Relaxed structures from a DFT study of O2 adsorbed on bare IrO2(110)

They can include metastable forms and reference structures, such as a clean host or a free molecule. Learned potentials proposed many of the starting structures, and made any amorphous part.

A slab (Ir36O74, net moment 1.8 μB), relaxed in r2SCAN+rVV10 with the first 36 atoms held:
110
Lattice="11.395 0 0 -4.3741 10.5221 0 0 0 26" pbc="T T F"
O 0 0 5
O 8.767 1.754 5
O 6.139 3.507 5
O 3.51 5.261 5
O 0.882 7.015 5
O -1.746 8.768 5
O 2.398 0.747 6.21
Ir 4.383 0.877 6.21
Ir 10.081 0.877 6.21
O 6.369 1.006 6.21
O -0.23 2.501 6.21
Ir 1.755 2.631 6.21
Ir 7.453 2.631 6.21
O 3.741 2.76 6.21
O 8.537 4.255 6.21
Ir -0.873 4.384 6.21
Ir 4.824 4.384 6.21
O 1.113 4.513 6.21
O 5.908 6.008 6.21
Ir 2.196 6.138 6.21
Ir 7.894 6.138 6.21
O -1.516 6.267 6.21
O 3.28 7.762 6.21
Ir -0.432 7.891 6.21
Ir 5.266 7.891 6.21
O 7.251 8.021 6.21
O 0.652 9.516 6.21
Ir -3.06 9.645 6.21
Ir 2.638 9.645 6.21
O 4.623 9.774 6.21
O 0 0 7.419
O 8.767 1.754 7.419
O 6.139 3.507 7.419
O 3.51 5.261 7.419
O 0.882 7.015 7.419
O -1.746 8.768 7.419
O 4.263 0.704 8.127
O 1.64 2.451 8.128
O -0.942 4.256 8.124
O 7.813 6.024 8.132
O 5.192 7.773 8.132
O 2.545 9.532 8.124
O 6.753 1.583 9.304
Ir 3.04 1.71 9.349
O 4.124 3.334 9.297
Ir 0.418 3.461 9.346
O 1.498 5.089 9.304
Ir 9.183 5.215 9.334
O -1.133 6.841 9.309
O 7.634 8.593 9.316
Ir 3.919 8.727 9.334
O 5.007 10.348 9.31
Ir 1.29 10.482 9.346
O 1.956 0.085 9.429
Ir 8.738 1.708 9.374
O -0.672 1.839 9.422
Ir 6.11 3.462 9.363
O 8.1 3.59 9.404
Ir 3.479 5.217 9.363
O 5.464 5.342 9.386
Ir 0.852 6.97 9.374
Ir 6.549 6.969 9.358
O 2.834 7.104 9.404
Ir -1.774 8.724 9.369
O 0.21 8.854 9.422
Ir 6.991 10.479 9.369
O 4.44 0.962 10.57
O 1.812 2.716 10.57
O -0.833 4.453 10.563
O 7.92 6.074 10.559
O 5.198 7.891 10.559
O 2.686 9.708 10.563
O 8.705 1.663 11.332
O 6.07 3.381 11.313
O 3.421 5.15 11.313
O 0.823 6.922 11.332
O -1.779 8.694 11.318
O 6.965 10.463 11.318
O 5.823 5.881 12.23
O 7.213 7.964 12.293
Ir 4.334 0.768 12.479
O -0.312 2.432 12.535
Ir 1.675 2.543 12.479
Ir -0.981 4.316 12.478
Ir 4.747 4.268 12.526
Ir 7.761 6.091 12.524
Ir 5.274 7.751 12.524
O 0.619 9.413 12.535
Ir 2.617 9.519 12.478
Ir -3.107 9.575 12.528
O 2.348 0.671 12.567
Ir 10.017 0.782 12.566
O 6.327 0.886 12.588
Ir 7.387 2.535 12.565
O 3.667 2.648 12.621
O 8.437 4.185 12.606
O 1.018 4.428 12.588
Ir 2.134 6.04 12.566
O 3.254 7.643 12.606
Ir -0.494 7.796 12.565
O -1.619 6.198 12.653
O 4.6 9.652 12.653
O 8.715 1.677 13.726
O 6.059 3.426 13.7
O 3.466 5.156 13.7
O 0.831 6.938 13.726
O -1.808 8.709 13.703
O 6.991 10.441 13.703
O 7.053 6.493 14.357
O 5.918 7.252 14.357

A slab (Ir36O74, net moment 1.5 μB), relaxed in r2SCAN+rVV10 with the first 36 atoms held:
110
Lattice="11.395 0 0 -4.3741 10.5221 0 0 0 26" pbc="T T F"
O 0 0 5
O 8.767 1.754 5
O 6.139 3.507 5
O 3.51 5.261 5
O 0.882 7.015 5
O -1.746 8.768 5
O 2.398 0.747 6.21
Ir 4.383 0.877 6.21
Ir 10.081 0.877 6.21
O 6.369 1.006 6.21
O -0.23 2.501 6.21
Ir 1.755 2.631 6.21
Ir 7.453 2.631 6.21
O 3.741 2.76 6.21
O 8.537 4.255 6.21
Ir -0.873 4.384 6.21
Ir 4.824 4.384 6.21
O 1.113 4.513 6.21
O 5.908 6.008 6.21
Ir 2.196 6.138 6.21
Ir 7.894 6.138 6.21
O -1.516 6.267 6.21
O 3.28 7.762 6.21
Ir -0.432 7.891 6.21
Ir 5.266 7.891 6.21
O 7.251 8.021 6.21
O 0.652 9.516 6.21
Ir -3.06 9.645 6.21
Ir 2.638 9.645 6.21
O 4.623 9.774 6.21
O 0 0 7.419
O 8.767 1.754 7.419
O 6.139 3.507 7.419
O 3.51 5.261 7.419
O 0.882 7.015 7.419
O -1.746 8.768 7.419
O 4.261 0.7 8.128
O 1.638 2.449 8.128
O -0.948 4.248 8.124
O 7.809 6.019 8.132
O 5.19 7.769 8.132
O 2.541 9.524 8.124
O 6.752 1.581 9.302
Ir 3.039 1.709 9.349
O 4.123 3.333 9.295
Ir 0.417 3.46 9.346
O 1.497 5.088 9.302
Ir 9.182 5.214 9.333
O -1.134 6.84 9.308
O 7.632 8.592 9.314
Ir 3.918 8.726 9.334
O 5.005 10.347 9.308
Ir 1.289 10.481 9.346
O 1.955 0.084 9.431
Ir 8.737 1.707 9.374
O -0.672 1.838 9.424
Ir 6.109 3.46 9.363
O 8.099 3.588 9.405
Ir 3.478 5.216 9.363
O 5.463 5.34 9.388
Ir 0.851 6.969 9.374
Ir 6.548 6.968 9.358
O 2.833 7.102 9.405
Ir -1.775 8.723 9.37
O 0.209 8.853 9.424
Ir 6.99 10.478 9.37
O 4.442 0.964 10.569
O 1.813 2.718 10.569
O -0.833 4.455 10.563
O 7.919 6.074 10.56
O 5.197 7.89 10.561
O 2.686 9.708 10.563
O 8.702 1.659 11.332
O 6.068 3.378 11.312
O 3.418 5.146 11.312
O 0.82 6.918 11.332
O -1.781 8.69 11.318
O 6.963 10.459 11.318
O 5.822 5.878 12.23
O 7.212 7.962 12.294
Ir 4.332 0.766 12.478
O -0.313 2.429 12.532
Ir 1.674 2.541 12.478
Ir -0.983 4.313 12.477
Ir 4.745 4.265 12.524
Ir 7.76 6.089 12.524
Ir 5.272 7.748 12.524
O 0.618 9.411 12.532
Ir 2.615 9.517 12.477
Ir -3.108 9.573 12.527
O 2.346 0.669 12.564
Ir 10.015 0.779 12.565
O 6.326 0.884 12.588
Ir 7.385 2.532 12.565
O 3.665 2.646 12.621
O 8.435 4.182 12.604
O 1.017 4.426 12.589
Ir 2.132 6.037 12.565
O 3.252 7.641 12.604
Ir -0.496 7.793 12.566
O -1.621 6.196 12.654
O 4.598 9.649 12.654
O 8.715 1.675 13.726
O 6.06 3.425 13.699
O 3.465 5.156 13.699
O 0.83 6.936 13.726
O -1.809 8.707 13.703
O 6.989 10.44 13.702
O 7.052 6.492 14.356
O 5.916 7.249 14.357

A slab (Ir36O74), relaxed in rev-vdW-DF2 with the first 36 atoms held:
110
Lattice="11.4679 0 0 -4.4021 10.5894 0 0 0 26.1664" pbc="T T F"
O 0 0 5.032
O 8.823 1.765 5.032
O 6.178 3.529 5.032
O 3.533 5.295 5.032
O 0.888 7.06 5.032
O -1.757 8.824 5.032
O 2.413 0.752 6.25
Ir 4.411 0.883 6.25
Ir 10.146 0.883 6.25
O 6.41 1.012 6.25
O -0.232 2.517 6.25
Ir 1.766 2.648 6.25
Ir 7.501 2.648 6.25
O 3.765 2.778 6.25
O 8.592 4.282 6.25
Ir -0.879 4.412 6.25
Ir 4.855 4.412 6.25
O 1.12 4.542 6.25
O 5.946 6.046 6.25
Ir 2.21 6.177 6.25
Ir 7.944 6.177 6.25
O -1.526 6.307 6.25
O 3.301 7.812 6.25
Ir -0.435 7.941 6.25
Ir 5.3 7.941 6.25
O 7.297 8.072 6.25
O 0.656 9.577 6.25
Ir -3.08 9.707 6.25
Ir 2.655 9.707 6.25
O 4.653 9.837 6.25
O 0 0 7.467
O 8.823 1.765 7.467
O 6.178 3.529 7.467
O 3.533 5.295 7.467
O 0.888 7.06 7.467
O -1.757 8.824 7.467
O 4.265 0.67 8.194
O 1.626 2.431 8.194
O -0.994 4.218 8.189
O 7.815 5.995 8.204
O 5.181 7.752 8.204
O 2.519 9.526 8.189
O 6.786 1.577 9.35
O 4.141 3.341 9.342
O 1.496 5.107 9.35
Ir 3.05 1.706 9.416
Ir 8.784 1.704 9.437
Ir 0.411 3.467 9.413
Ir 6.14 3.469 9.426
Ir 3.491 5.236 9.426
Ir 9.234 5.231 9.403
O -1.151 6.87 9.358
Ir 0.846 7.001 9.437
Ir 6.58 6.997 9.433
O 7.67 8.631 9.365
Ir -1.796 8.765 9.433
Ir 3.931 8.77 9.403
O 5.028 10.399 9.358
Ir 1.287 10.535 9.412
Ir 7.025 10.531 9.433
O 1.958 0.07 9.512
O -0.686 1.834 9.507
O 8.141 3.595 9.488
O 5.487 5.358 9.467
O 2.839 7.133 9.488
O 0.199 8.896 9.507
O 4.471 0.974 10.641
O 1.828 2.737 10.641
O -0.831 4.482 10.635
O 7.968 6.099 10.645
O 5.218 7.934 10.644
O 2.7 9.778 10.635
O 8.747 1.651 11.412
O 6.093 3.378 11.389
O 3.425 5.158 11.389
O 0.812 6.946 11.412
O -1.803 8.73 11.396
O 6.997 10.511 11.396
O 5.847 5.898 12.288
O 7.245 7.994 12.361
Ir 4.346 0.753 12.577
O -0.323 2.431 12.649
Ir 1.671 2.538 12.578
Ir -1.002 4.323 12.574
Ir 4.76 4.27 12.607
Ir 7.797 6.109 12.617
Ir 5.293 7.78 12.617
O 0.611 9.46 12.649
Ir -3.139 9.619 12.612
Ir 2.619 9.559 12.574
O 2.352 0.66 12.679
Ir 10.069 0.768 12.655
O 6.349 0.866 12.699
Ir 7.418 2.528 12.652
O 3.672 2.639 12.73
O 8.482 4.192 12.71
O 1.008 4.43 12.699
Ir 2.131 6.055 12.652
O 3.26 7.677 12.71
Ir -0.511 7.827 12.654
O -1.645 6.212 12.762
O 4.61 9.69 12.762
O 8.757 1.668 13.821
O 6.085 3.429 13.79
O 3.475 5.17 13.79
O 0.824 6.962 13.821
O -1.833 8.744 13.795
O 7.02 10.488 13.795
O 7.086 6.498 14.435
O 5.924 7.272 14.435

A slab (Ir36O74), relaxed in vdW-DF2 with the first 36 atoms held:
110
Lattice="11.7722 0 0 -4.5189 10.8703 0 0 0 26.8606" pbc="T T F"
O 0 0 5.165
O 9.057 1.812 5.165
O 6.342 3.623 5.165
O 3.626 5.435 5.165
O 0.911 7.247 5.165
O -1.804 9.058 5.165
O 2.477 0.772 6.416
Ir 4.528 0.906 6.416
Ir 10.415 0.906 6.416
O 6.58 1.039 6.416
O -0.238 2.584 6.416
Ir 1.813 2.718 6.416
Ir 7.7 2.718 6.416
O 3.865 2.851 6.416
O 8.82 4.396 6.416
Ir -0.902 4.529 6.416
Ir 4.984 4.529 6.416
O 1.15 4.662 6.416
O 6.104 6.207 6.416
Ir 2.269 6.341 6.416
Ir 8.155 6.341 6.416
O -1.566 6.474 6.416
O 3.389 8.019 6.416
Ir -0.446 8.152 6.416
Ir 5.44 8.152 6.416
O 7.491 8.287 6.416
O 0.674 9.831 6.416
Ir -3.161 9.964 6.416
Ir 2.725 9.964 6.416
O 4.776 10.098 6.416
O 0 0 7.665
O 9.057 1.812 7.665
O 6.342 3.623 7.665
O 3.626 5.435 7.665
O 0.911 7.247 7.665
O -1.804 9.058 7.665
O 4.403 0.723 8.416
O 1.691 2.53 8.417
O -1 4.366 8.413
O 8.04 6.18 8.428
O 5.336 7.984 8.428
O 2.611 9.811 8.413
O 6.971 1.626 9.617
O 4.255 3.436 9.611
O 1.54 5.25 9.617
O -1.176 7.059 9.625
O 7.88 8.868 9.629
O 5.167 10.682 9.626
Ir 3.137 1.761 9.673
Ir 9.023 1.759 9.692
O -0.697 1.894 9.748
Ir 0.426 3.569 9.671
Ir 6.309 3.569 9.681
O 8.364 3.701 9.734
Ir 3.589 5.383 9.681
Ir 9.483 5.382 9.665
O 5.64 5.511 9.715
Ir 0.876 7.195 9.692
Ir 6.762 7.194 9.69
O 2.922 7.332 9.734
Ir -1.836 9.007 9.687
Ir 4.045 9.01 9.665
O 0.213 9.142 9.748
Ir 1.328 10.822 9.671
Ir 7.218 10.82 9.687
O 2.018 0.083 9.752
O 4.577 0.979 10.935
O 1.862 2.791 10.935
O -0.864 4.585 10.932
O 8.185 6.265 10.94
O 5.359 8.151 10.94
O 2.762 10.02 10.932
O 8.992 1.714 11.721
O 6.267 3.486 11.696
O 3.529 5.314 11.696
O 0.847 7.149 11.721
O -1.838 8.982 11.702
O 7.196 10.809 11.702
O 6.016 6.075 12.642
O 7.449 8.223 12.699
Ir 4.475 0.792 12.927
Ir 1.73 2.624 12.927
Ir -1.012 4.455 12.925
Ir 2.699 9.834 12.925
O 2.426 0.693 13.035
Ir 10.349 0.806 13.006
O -0.316 2.512 13.012
Ir 7.629 2.615 13.003
Ir 4.901 4.405 12.956
Ir 2.202 6.236 13.004
Ir 8.019 6.29 12.969
Ir 5.446 8.007 12.969
Ir -0.513 8.054 13.005
O 0.637 9.73 13.012
Ir -3.21 9.891 12.96
O 6.529 0.912 13.055
O 3.785 2.731 13.078
O 8.724 4.32 13.069
O 1.051 4.566 13.055
O -1.671 6.394 13.111
O 3.355 7.902 13.069
O 4.743 9.97 13.111
O 8.999 1.726 14.194
O 6.26 3.54 14.161
O 3.582 5.327 14.161
O 0.855 7.161 14.194
O -1.875 8.987 14.166
O 7.216 10.776 14.166
O 7.299 6.702 14.835
O 6.104 7.501 14.835

A slab (Ir36O74), relaxed in RPBE with the first 36 atoms held:
110
Lattice="11.5876 0 0 -4.448 10.6999 0 0 0 26.4394" pbc="T T F"
O 0 0 5.085
O 8.915 1.784 5.085
O 6.243 3.566 5.085
O 3.569 5.35 5.085
O 0.897 7.134 5.085
O -1.776 8.916 5.085
O 2.438 0.76 6.315
Ir 4.457 0.892 6.315
Ir 10.251 0.892 6.315
O 6.477 1.023 6.315
O -0.234 2.543 6.315
Ir 1.785 2.675 6.315
Ir 7.579 2.675 6.315
O 3.804 2.807 6.315
O 8.681 4.327 6.315
Ir -0.888 4.458 6.315
Ir 4.905 4.458 6.315
O 1.132 4.589 6.315
O 6.008 6.109 6.315
Ir 2.233 6.242 6.315
Ir 8.027 6.242 6.315
O -1.542 6.373 6.315
O 3.335 7.893 6.315
Ir -0.439 8.024 6.315
Ir 5.355 8.024 6.315
O 7.373 8.157 6.315
O 0.663 9.677 6.315
Ir -3.112 9.808 6.315
Ir 2.683 9.808 6.315
O 4.701 9.939 6.315
O 0 0 7.544
O 8.915 1.784 7.544
O 6.243 3.566 7.544
O 3.569 5.35 7.544
O 0.897 7.134 7.544
O -1.776 8.916 7.544
O 4.354 0.74 8.279
O 1.685 2.521 8.279
O -0.96 4.333 8.275
O 7.936 6.117 8.291
O 5.275 7.893 8.291
O 2.594 9.693 8.275
O 6.877 1.622 9.485
Ir 3.101 1.753 9.517
Ir 8.895 1.752 9.543
O 4.203 3.404 9.479
Ir 0.432 3.534 9.514
Ir 6.223 3.533 9.533
O 1.53 5.189 9.485
Ir 3.546 5.319 9.533
Ir 9.346 5.319 9.51
O -1.144 6.971 9.492
Ir 0.876 7.103 9.543
Ir 6.67 7.102 9.537
O 7.771 8.753 9.494
Ir -1.794 8.886 9.538
Ir 3.997 8.888 9.51
O 5.101 10.537 9.492
Ir 1.322 10.672 9.514
Ir 7.119 10.671 9.538
O 1.998 0.101 9.584
O -0.674 1.884 9.58
O 8.244 3.663 9.567
O 5.564 5.444 9.553
O 2.89 7.235 9.567
O 0.223 9.017 9.58
O 4.511 0.97 10.759
O 1.838 2.755 10.759
O -0.85 4.519 10.757
O 8.065 6.186 10.767
O 5.289 8.039 10.767
O 2.724 9.866 10.757
O 8.877 1.726 11.546
O 6.195 3.47 11.523
O 3.498 5.269 11.522
O 0.859 7.075 11.546
O -1.782 8.881 11.526
O 7.109 10.68 11.526
O 5.947 6.018 12.465
O 7.36 8.135 12.503
Ir 4.434 0.819 12.716
Ir 1.727 2.625 12.716
Ir -0.974 4.429 12.716
Ir 2.688 9.717 12.716
O 2.417 0.727 12.839
Ir 10.214 0.835 12.806
O -0.285 2.518 12.82
Ir 7.536 2.614 12.805
Ir 4.848 4.372 12.758
Ir 2.193 6.178 12.805
Ir 7.916 6.233 12.77
Ir 5.39 7.919 12.77
Ir -0.477 7.969 12.806
O 0.659 9.62 12.82
Ir -3.131 9.779 12.759
O 6.453 0.931 12.855
O 3.749 2.723 12.875
O 8.612 4.297 12.882
O 1.056 4.533 12.856
O -1.623 6.333 12.915
O 3.335 7.818 12.882
O 4.696 9.849 12.915
O 6.183 3.515 13.947
O 3.546 5.275 13.947
O -1.816 8.892 13.949
O 7.133 10.653 13.949
O 8.884 1.737 13.979
O 0.867 7.087 13.979
O 7.213 6.659 14.608
O 6.053 7.434 14.607
